When F on O's site next to La on Hf's site in monoclinic HfO2 (space group P21/c) is calculated with PBE0, the binding energy (positive if they attract) (F_O(+1) + La_Hf(0) → F_O–La_Hf(+1)) is 0.32 eV, the binding energy (positive if they attract) (F_O(+1) + La_Hf(-1) → F_O–La_Hf(0)) is 0.54 eV and the binding energy (positive if they attract) (F_O(-1) + La_Hf(-1) → F_O–La_Hf(-2)) is 0.60 eV.